Simulation summary

Calculations on a S atom occupying a N lattice site next to a vacant N site in GaN (defect charge of 0) with r²SCAN (remark: such values missed their lab check, which had only other elements) yield an initial-state shift in Ga 2p core-electron binding energy (ΔCEBE) from its perfect-crystal value, for a single atom 1.4 Å from the defect center of 0.26 eV, an initial-state Ga 2p core-level binding-energy shift relative to the perfect crystal, averaged over 2 atoms 2.4 Å from the defect center of -0.04 eV, an initial-state shift in Ga 2p core-electron binding energy (ΔCEBE) from its perfect-crystal value, for a single atom 2.5 Å from the defect center of 0.40 eV, an initial-state shift in Ga 2p core-electron binding energy (ΔCEBE) from its perfect-crystal value, for a single atom 3.2 Å from the defect center of 0.04 eV and an initial-state Ga 2p core-level binding-energy shift relative to the perfect crystal, averaged over 2 atoms 3.4 Å from the defect center of 0.54 eV.